{"compound": "cubic ReCo₂Si", "space_group": "Fm3̄m", "method": "PBEsol", "DOS within ~0.2 eV of EF [states/eV per atom]": 1.725, "average Fermi velocity [10⁵ m/s]": 1.563, "near-EF spin polarization [%]": -45.54, "largest on-site spin moment [Bohr magnetons]": 0.978}